First-principles data

formula; symmetry; experiment; method; remark; result
ScCrB2O6; R-3; -; Boltzmann equation in r²SCAN+U; without scattering by spins; "r2SCAN+U Boltzmann-transport phonon thermal conductivity anisotropy factor (highest/lowest direction) at T = 300 K 1.26; minimum over directions of the lattice thermal conductivity κl at 300 K from Boltzmann transport using r2SCAN with a Hubbard U correction 21.05 W/(m·K); average κ_lat (r2SCAN+U, 300 K) 24.71 W/(m·K)"
inverse trirutile Cr2TeO6; -; -; Boltzmann equation in r²SCAN+U; without scattering by spins; "r2SCAN+U Boltzmann-transport phonon thermal conductivity anisotropy factor (highest/lowest direction) at T = 300 K 1.33; minimum over directions of the lattice thermal conductivity κl at 300 K from Boltzmann transport using r2SCAN with a Hubbard U correction 38.51 W/(m·K); average κ_lat (r2SCAN+U, 300 K) 42.74 W/(m·K)"
Co2FeO4 (iron cobaltite); Imma; -; Boltzmann equation in r²SCAN+U; without scattering by spins; "r2SCAN+U Boltzmann-transport phonon thermal conductivity anisotropy factor (highest/lowest direction) at T = 300 K 1.05; minimum over directions of the lattice thermal conductivity κl at 300 K from Boltzmann transport using r2SCAN with a Hubbard U correction 31.02 W/(m·K); orientation-averaged phonon thermal conductivity at T = 300 K from r²SCAN+U Boltzmann transport calculations 31.71 W/(m·K); average lattice thermal conductivity at 300 K for a grain size of 50 nm (r2SCAN+U) 9.7 W/(m·K)"
TmCrO3; Pnma; -; Boltzmann equation in r²SCAN+U; without scattering by spins; "r2SCAN+U Boltzmann-transport phonon thermal conductivity anisotropy factor (highest/lowest direction) at T = 300 K 1.19; minimum over directions of the lattice thermal conductivity κl at 300 K from Boltzmann transport using r2SCAN with a Hubbard U correction 7.82 W/(m·K); average κ_lat (r2SCAN+U, 300 K) 8.50 W/(m·K)"
FeNa2F5; C2/c; -; Boltzmann equation in r²SCAN+U; without scattering by spins; "r2SCAN+U Boltzmann-transport phonon thermal conductivity anisotropy factor (highest/lowest direction) at T = 300 K 1.55; minimum over directions of the lattice thermal conductivity κl at 300 K from Boltzmann transport using r2SCAN with a Hubbard U correction 1.27 W/(m·K); orientation-averaged phonon thermal conductivity at T = 300 K from r²SCAN+U Boltzmann transport calculations 1.51 W/(m·K); average lattice thermal conductivity at 300 K for a grain size of 20 nm (r2SCAN+U) 1.21 W/(m·K)"
Mn3O4; I41/amd; thermal conductivity = 7.23 W/(m K) (ceramic, 310.9 K, bulk density 4.21 g/cm3); Boltzmann equation in r²SCAN+U; without scattering by spins; "r2SCAN+U Boltzmann-transport phonon thermal conductivity anisotropy factor (highest/lowest direction) at T = 300 K 1.86; minimum over directions of the lattice thermal conductivity κl at 300 K from Boltzmann transport using r2SCAN with a Hubbard U correction 8.44 W/(m·K); average κ_lat (r2SCAN+U, 300 K) 13.3 W/(m·K)"
HgFe2O4; Fd-3m; -; Boltzmann equation in r²SCAN+U; without scattering by spins; "r2SCAN+U Boltzmann-transport phonon thermal conductivity anisotropy factor (highest/lowest direction) at T = 300 K 1.00; minimum over directions of the lattice thermal conductivity κl at 300 K from Boltzmann transport using r2SCAN with a Hubbard U correction 3.87 W/(m·K); orientation-averaged phonon thermal conductivity at T = 300 K from r²SCAN+U Boltzmann transport calculations 3.87 W/(m·K)"
MnTi2O10P2; P21/c; -; Boltzmann equation in r²SCAN+U; without scattering by spins; "r2SCAN+U Boltzmann-transport phonon thermal conductivity anisotropy factor (highest/lowest direction) at T = 300 K 1.32; minimum over directions of the lattice thermal conductivity κl at 300 K from Boltzmann transport using r2SCAN with a Hubbard U correction 3.59 W/(m·K); orientation-averaged phonon thermal conductivity at T = 300 K from r²SCAN+U Boltzmann transport calculations 4.04 W/(m·K); average lattice thermal conductivity at 300 K for a grain size of 20 nm (r2SCAN+U) 2.2 W/(m·K)"
murdochite-type MnNi6O8; Fm-3m; -; Boltzmann equation in r²SCAN+U; without scattering by spins; "r2SCAN+U Boltzmann-transport phonon thermal conductivity anisotropy factor (highest/lowest direction) at T = 300 K 1.00; smallest principal value of the r2SCAN+U lattice thermal conductivity tensor at 300 K 16.74 W/(m·K); orientation-averaged phonon thermal conductivity at T = 300 K from r²SCAN+U Boltzmann transport calculations 16.74 W/(m·K)"
Rb2VO3; Cmcm; -; Boltzmann equation in r²SCAN+U; without scattering by spins; "r2SCAN+U Boltzmann-transport phonon thermal conductivity anisotropy factor (highest/lowest direction) at T = 300 K 3.97; minimum over directions of the lattice thermal conductivity κl at 300 K from Boltzmann transport using r2SCAN with a Hubbard U correction 1.47 W/(m·K); average κ_lat (r2SCAN+U, 300 K) 2.97 W/(m·K)"
β-copper(II) orthovanadate; -; -; Boltzmann equation in r²SCAN+U; without scattering by spins; "r2SCAN+U Boltzmann-transport phonon thermal conductivity anisotropy factor (highest/lowest direction) at T = 300 K 3.02; minimum over directions of the lattice thermal conductivity κl at 300 K from Boltzmann transport using r2SCAN with a Hubbard U correction 2.49 W/(m·K); average κ_lat (r2SCAN+U, 300 K) 5.77 W/(m·K)"
Cu3(PO4)2 (cupric phosphate); P-1; -; Boltzmann equation in r²SCAN+U; without scattering by spins; "r2SCAN+U Boltzmann-transport phonon thermal conductivity anisotropy factor (highest/lowest direction) at T = 300 K 2.28; minimum over directions of the lattice thermal conductivity κl at 300 K from Boltzmann transport using r2SCAN with a Hubbard U correction 2.97 W/(m·K); orientation-averaged phonon thermal conductivity at T = 300 K from r²SCAN+U Boltzmann transport calculations 5.08 W/(m·K); average lattice thermal conductivity at 300 K for a grain size of 20 nm (r2SCAN+U) 2.61 W/(m·K)"